Calculations on monoclinic AgBi2Na3O6 (space group C2) with r²SCAN yield a crystal density of 6.99 g/cm^3, an energy above the lowest-energy combination of other phases of 20 meV per atom and an atomisation energy per atom of 3.60 eV atom⁻¹.

With r2SCAN+rVV10, we obtain for monoclinic BBr2H4Y (space group C2/m) a total magnetic moment per atom of 0.00 μB per atom.

Calculations on hexagonal HfN2W (space group P6_3/mmc) with r²SCAN yield a crystal density of 14.95 g/cm^3, an energy above the lowest-energy combination of other phases of 424 meV per atom, an atomisation energy per atom of 6.81 eV atom⁻¹ and an electronic density of states at the Fermi level N(EF) of 0.18 per eV per atom.

With HSE, we obtain for monoclinic AlO6ScY2 (space group P2_1/c) a theoretical band gap Eg of 6.30 eV.

With r²SCAN, we obtain for cubic InLiSr2 (space group Fm-3m) an average volume per atom of 34.5 Å³ per atom.

Calculations on cubic Laves phase NpRu2 with GGA-PBE yield a total magnetic moment per atom of 0.87 μB per atom.

With r²SCAN, we obtain for tetragonal Fe2SnU2 (space group P4/mbm) (NSP calculation) an E_form of 0.10 eV atom⁻¹.

With r2SCAN+U, we obtain for orthorhombic F2Mn3O2 (space group Imma) a maximum magnetic moment on an individual atom of 4.19 μ_B, a μ0M of 0.00 T and an energy advantage of parallel spin alignment over the best alternative arrangement of -62 meV per magnetic atom.

Calculations on SnBr2 (space group Pnma) with optB86b-vdW yield an average volume per atom of 30.3 Å³ per atom.

Calculations on hexagonal Au2In3PtSc3 (space group P-62m) (NSP calculation) with r²SCAN yield a modulus of rigidity of 49 GPa and a tensile modulus of 129 GPa.

With HSE, we obtain for GaSi8P (space group R3m) a theoretical Eg (direct) of 1.94 eV.

With r2SCANh, we obtain for hexagonal CuKSe (space group P6_3/mmc) a theoretical band gap Eg of 1.26 eV.

Calculations on orthorhombic CdCsTe3Y (space group Cmcm) with r2SCAN+rVV10 yield an average volume per atom of 37.0 Å³ per atom.

With r²SCAN, we obtain for monoclinic HfMn4Rh6Ti (space group C2/m) an E_form of -0.71 eV atom⁻¹.

With GGA-PBE, we obtain for tetragonal Be2Cl6Mg (space group P-4n2) a crystal density of 1.75 g/cm^3 and an atomisation energy per atom of 3.53 eV atom⁻¹.

Calculations on Hf2MnIr (space group Fm-3m) with r²SCAN yield a total magnetic moment per atom of 0.00 μB per atom.